Computed values

DFT-r2SCAN gives the vacancy–H complex ($\mathrm{Va_{Se}}$–$\mathrm{H_{i}}$) in zinc(II) selenide (+1 charge state, C_2v configuration) a mean distance from H to 2 Zn neighbours (for the defect's H, 64-site cell, one k-point) of 1.781 Å and a net spin moment of 0 μB.